Calculated properties

Li3PS4 (space group Pmn21) by PBEsol => average volume per atom 19.3 A^3/atom
Zn2LiAg3S4 (space group Imm2), under 5 GPa by PBEsol => density 5.694 g cm⁻³, mean nearest-neighbour (NN) spacing 2.345 Å, average distance from the Ag site to the atoms in its nearest-neighbour shell 2.981 Å
CoRhMn2Ge2 (space group P-6m2) by PET-OMat-S (machine-learned potential) => incompressibility 135 GPa
MoTiZr2N4 (space group I-4m2), biaxial ε_∥ = -2%, (001) plane by PBEsol => average volume per atom 10.4 A^3/atom
Nb2AsP (space group Imm2) by MACE-MPA-0 (machine-learned potential) => average volume per atom 16.5 A^3/atom
SrHfNi2Sb2 (space group R3m), +2% uniaxial strain along [1-100] by PBEsol => lattice parameter a 4.383 Å, c lattice constant 23.59 Å, density 8.057 g cm⁻³, mean nearest-neighbour (NN) spacing 2.588 Å, shortest Ni–X distance (X in the first shell) 2.373 Å, maximum distance from Ni to its first-shell neighbors 2.706 Å
AlGa2P3 (space group Cmc21), +2.4% biaxial (100) strain at constant perpendicular cell length by PBEsol => m_e* 0.34 m_0
CoNiBr4, sheet by HSE06 => computed bandgap 2.84 eV